Calculated properties

According to r2SCAN meta-GGA, As₂CdMg₂ [Pcca] (no spin) has a density of 4.25 g/cm³ and a cohesive energy of 2.62 eV/atom.

At the r2SCAN meta-GGA level, Ag₃O₆Re [R-3] shows a density of 7.75 g/cm³, an energy above competing phases of 172 meV/atom, a cohesive energy of 4.06 eV/atom and a states at Fermi level of 0.21 per eV per atom.